## t-HfO2:Al (P42/nmc) with 6.25% Al on the cation sublattice and 1.56% charge-compensating V_O on the O sublattice, -2% biaxial strain relative to the polar phase's (001) plane, lowest-energy orientation for this phase, one Hf30Al2O63 SQS cell
PBEsol results
remark: the same calculation in r2SCAN+rVV10 missed its lab check; the tetragonal cell is distorted, and is tetragonal only on average
energy difference from the polar Pca2_1 film, E − E_film(Pca2_1): 16.0 meV per formula unit

## gaseous Hf(MeCp)2Me(OMe)⁺, doublet, cation of: methoxo(methyl)bis(methylcyclopentadienyl)hafnium
ωB97X-D3(BJ) results
MeCp-Hf-MeCp angle: 132 degrees
smallest MeCp-Hf-O angle: 110 degrees
largest MeCp-Hf-O angle: 111 degrees

## layered hexagonal AlN (layers constrained to be planar) co-doped with 2.08% Be on the cation sublattice and 2.08% O on the anion sublattice, relaxed lattice parameters and positions (zero stress), one Al47BeN47O SQS, no configurational averaging
r2SCAN+rVV10 results
remark: not checked against measurements
total energy difference with respect to the wurtzite phase: 219.9 meV per formula unit

## AbA/CaC/AbA-stacked 3-layer WSe2, site order bottom to top, uppercase = anion, symmetric double-gate doping, Tel = 300 K, fixed ions
rev-vdW-DF2 results
remark: not checked against measurements; rough if the carriers fill a light pocket
Fermi level position with respect to the VBM for 3×10¹³ holes/cm²: -58 meV
Fermi level position with respect to the VBM for 1×10¹³ holes/cm²: -9 meV
Fermi level position with respect to the VBM for 0.3×10¹³ holes/cm²: 30 meV
height of the Fermi level above the bottom of the conduction band at 0.3×10¹³ electrons per square centimeter: -66 meV
height of the Fermi level above the bottom of the conduction band at 1×10¹³ electrons per square centimeter: -33 meV
height of the Fermi level above the bottom of the conduction band at 3×10¹³ electrons per square centimeter: 2 meV

## Rh in Fm-3m, cubic, (7 -1 1) face, unreconstructed (100) vicinal
r2SCAN+rVV10 on rescaled PBEsol geometries results
remark: not checked against measurements
surface energy σ: 3.09 J/m^2

## Si2H6 adsorbed on a freestanding graphene sheet, intact molecule, surface coverage 0.77 nm^-2
r2SCAN+rVV10 results
remark: not checked against measurements
adsorbate binding energy Eb (more negative = stronger binding): -0.28 eV

## aqueous conversion of [Sr(NH2OH)(H2O)7]²⁺ (dodecahedral, singlet, ligand bound by 1 amine N, protonated at O on N) to [Sr(NH2OH)(H2O)6]²⁺ (capped octahedral, singlet, ligand bound by 1 amine N, protonated at O on N), balanced by liquid water; ligand, in any protonation state: hydroxylamine
PBE0-D3(BJ)/SMD//B3LYP-D4 with no outer waters results
remark: not checked against measurements
change in standard Gibbs free energy at 25 °C: 15.6 kJ mol⁻¹

## cadmium-doped InAs (F-43m) with a dopant concentration of 2.8×10²⁰ atoms/cm³ (1.56% of the indium replaced), neutral dopant repeated periodically, cell clamped at the dopant-free r2SCAN+rVV10 lattice, SO coupling ignored
r2SCAN results
remark: the same calculation in HSE06 missed its lab check
optical band gap widening: 0.236 eV
optical effective mass of holes m*_opt: 0.480 m_e
plasma energy Ep without background dielectric screening: 0.893 eV

## bare (100) face of germanium (asymmetric dimers, p(2×2) periodicity) versus noncrystalline SiO2 carrying 4.1 OH groups per square nanometre, initial uptake of B2H6 with no inhibitor, precursor partial pressure 10 Pa
transition-state theory on optB88-vdW//r2SCAN+rVV10 (no better than guessing on published processes) results
remark: r2SCAN+rVV10 missed its lab check on sticking probabilities; first steps on ideal surfaces, not a film's selectivity; one patch of a glass that a learned potential made; the limits are for a further step that takes 1 s or no time; the slab has a lower form; this approach missed its lab check on selectivity
lower limit of the log10 uptake rate ratio (bare Ge/SiO2) at 400 °C: -1.5
lower limit of the log10 uptake rate ratio (bare Ge/SiO2) at 500 °C: -2.9
lower limit of the log10 uptake rate ratio (bare Ge/SiO2) at 600 °C: -4.0
log₁₀ of the bare Ge to SiO2 uptake-rate ratio at 400 °C (upper limit): 2.5
log₁₀ of the bare Ge to SiO2 uptake-rate ratio at 500 °C (upper limit): 2.3
log₁₀ of the bare Ge to SiO2 uptake-rate ratio at 600 °C (upper limit): 2.2

## an O vacancy in amorphous In-Zn oxide (In:Zn = 2:1), 168-atom sample no. 6, Fermi level at the conduction band minimum, against ½O2
r2SCAN results
remark: a learned potential made the glass; not checked against measurements
minimum formation energy among the sites for charge +2: 1.50 eV

## Ru (0001), bare, (ethylcyclopentadienyl)(pyrrolyl)ruthenium adsorbed on a full inhibitor layer of acetylacetone (enol) (bound by Hacac → C5H7O2* + ½ H2; 2.5 per nm²), less one molecule per cell,, 1.57 nm² surface unit cell, gas-phase pressure of 10 Pa
transition-state theory on rev-vdW-DF2//r2SCAN+rVV10 results
remark: not checked against measurements; with estimated vibrations
log10 θ_mol,eq (fractional, non-reactive) at 250 °C: -2.7

## antipolar orthorhombic (Pbca) HfO2 with Sc on 6.25% of the cation sites and Nb on 6.25% of the cation sites, stress-free, one quasi-random Hf28Sc2Nb2O64 cell
LDA results
remark: not checked against measurements
energy relative to the polar orthorhombic Pca2_1 phase: -16.3 meV per formula unit

## a-In-Zn-O (cation ratio In:Zn = 1:3), Zn atom (bonded to 4 O; 3.87 Å from the defect) at an O vacancy holding two H (charge +2; as one H on metal and a hydroxyl; the missing O was bonded to 3 In and 1 Zn; nearest metals Zn at 2.1 Å, In at 2.1 Å, In at 2.2 Å, In at 2.7 Å and Zn at 2.8 Å)
r2SCAN results
remark: such values missed their lab check; a learned potential made the glass
⁶⁷Zn NQCC (C_Q): -18.3 MHz
EFG tensor asymmetry: 0.77

## a-InGaZnO (In:Ga:Zn = 5:1:6), Zn atom (bonded to 4 O; 3.75 Å from the defect) at an O vacancy holding one H (charge +1; as H on metal; the missing O was bonded to 1 In, 1 Ga and 2 Zn; nearest metals Zn at 1.9 Å, In at 2.0 Å, Ga at 2.9 Å, Zn at 3.5 Å and Zn at 3.6 Å)
HSE06 on r2SCAN geometries results
remark: such values missed their lab check; a learned potential made the glass; includes a lasting rearrangement of the glass
⁶⁷Zn NQCC (C_Q): 18.8 MHz

## vacancy-containing HfO2, antipolar o-phase (Pbca), 1.56% of O lattice sites unoccupied without compensation, Hf32O63 cell, energetically most favorable orientation of this phase when held to the polar phase's (001) plane at +2% equibiaxial strain
LDA results
remark: not checked against measurements
min(apc, bpc, cpc): 4.865 angstrom
intermediate pseudo-cubic cell parameter: 5.076 angstrom
largest of the three pseudocubic cell lengths: 5.285 angstrom

## a-InGaZnO4 cooled at a rate of 3 × 10¹² K/s, O atom (bonded to 1 In, 1 Ga and 1 Zn; 3.80 Å from the defect) at interstitial H (charge -1; as a hydroxyl; nearest metals Zn at 2.2 Å, In at 2.6 Å, Ga at 2.6 Å, In at 2.7 Å and In at 2.8 Å)
HSE06 on r2SCAN geometries results
remark: such values missed their lab check; a learned potential made the glass; metals trap two of the electrons, and in HSE06 such forms are almost never as stable as charge +1; includes a lasting rearrangement of the glass
C_Q(¹⁷O): 4.29 MHz